[Boltzmann equation in r2SCAN] BGeLi [F4̄3m], temperature: 300: mean lattice thermal conductivity in r2SCAN at 300 K = 43.58 W/(m K)
[Boltzmann equation in r2SCAN] O₂RbSc [P6₃/mmc]: mean lattice thermal conductivity in r2SCAN at 300 K = 8.9 W/(m K), ratio of the best direction's lattice thermal conductivity to the worst's at 300 K by the Boltzmann equation in r2SCAN = 1.40, lattice thermal conductivity in its worst direction at 300 K by the Boltzmann equation in r2SCAN = 7.03 W/(m K), mean width of the phonons, as a share of their frequency, at 300 K by the Boltzmann equation in r2SCAN = 2.4 %
[Boltzmann equation in r2SCAN] LiGaGe-type LiSbZn: mean lattice thermal conductivity in r2SCAN at 300 K = 2.1 W/(m K), ratio of the best direction's lattice thermal conductivity to the worst's at 300 K by the Boltzmann equation in r2SCAN = 1.19, lattice thermal conductivity in its worst direction at 300 K by the Boltzmann equation in r2SCAN = 1.97 W/(m K), mean width of the phonons, as a share of their frequency, at 300 K by the Boltzmann equation in r2SCAN = 6.3 %